| formula | space group | case | method | remark | result |
|---|---|---|---|---|---|
| Sn2GeO6 | P21/c | - | r2SCAN | - | shear modulus μ 110 GPa; Young's modulus E 280 GPa |
| Th2N2Te | I4/mmm, No. 139 | - | HSE06 | - | calculated electronic band gap 2.35 eV |
| ZnP2O6 | C2/c | - | HSE06 | - | calculated electronic band gap 6.84 eV |
| ZnMgSi2P4 | I-4, No. 82 | - | r2SCAN+rVV10 | - | degree of elongation of the equilibrium particle shape 1.02; flatness of the equilibrium crystal shape 1; relative area of the most exposed facet family in the Wulff construction 51 %; weighted surface energy of the Wulff shape 1.10 J m-2; formation energy of a 5-nanometer particle -0.265 eV/atom; sphericity (Wulff construction) 0.94 |
| CsSr3Ge4 | Pmmn | (001) surface | r2SCAN | - | surface energy σ 0.06 J m-2 |
| GaSmO3 | R-3c, No. 167 | - | r2SCAN | - | mean atomic volume 11.2 Å3/atom |
| Nb3La2C5 | Pmmn, No. 59 | - | r2SCAN | - | enthalpy of formation -0.46 eV/atom |
| SnMgCaS4 | P2/m, No. 10 | - | r2SCAN+rVV10 | - | net spin moment 0.00 μB per atom |
| Zr2Hf5Ca3N10 | R-3m, No. 166 | - | r2SCAN | - | enthalpy of formation -1.89 eV/atom |
| W5TiNaSi12N24 | Pm, No. 6 | - | r2SCAN+rVV10 | - | mean atomic volume 11.2 Å3/atom |
| VLi3Se4 | P-43m, No. 215 | - | r2SCAN+rVV10 | - | mean atomic volume 28.2 Å3/atom |
| Ga2Sm2CaO7 | Cc, No. 9 | - | r2SCAN | 4f moments left out | net spin moment 0.00 μB per atom |
| ScCoPt5Sn | P4/mmm | - | r2SCAN | - | maximum local magnetic moment 1.91 μB; magnetisation μ_0M 0.00 T; absolute DOS spin polarization at E_F 0.00 %; lowest energy among non-FM spin configurations, referenced to FM -31.9 meV per magnetic atom |
| AlV2O6(OH) | Cmmm | - | r2SCAN | - | net spin moment 0.00 μB per atom |
| Al3CdLiAs4 | P-43m, No. 215 | - | r2SCAN+rVV10 | - | enthalpy of formation -0.54 eV/atom |
| Y6GeV5O24 | P-1, No. 2 | - | r2SCAN+U | - | calculated electronic band gap 0.06 eV |